formula; space group; theory; remark; result
SrVO₃; P4mm, No. 99; HSE06; -; "largest atomic moment 0.71 μB; magnetisation 0.00 T"
Bi₂TaO₅; Immm, No. 71; r²SCAN+rVV10; -; "largest atomic moment 0.05 μB; magnetisation 0.07 T; size of the spin polarisation at Fermi level 48 %"
BaCoPtO₄; R3, No. 146; r²SCAN+U; -; "largest atomic moment 2.47 μB; magnetisation 0.04 T; lead of parallel spins over the best other order -47 meV per magnetic atom"
AlIrO₃; P2₁/c, No. 14; r2SCAN; the magnetic order is undecided; "largest atomic moment 0.17 μB; magnetisation 0.00 T; size of the spin polarisation at Fermi level 0.00 %; lead of parallel spins over the best other order -3 meV per magnetic atom"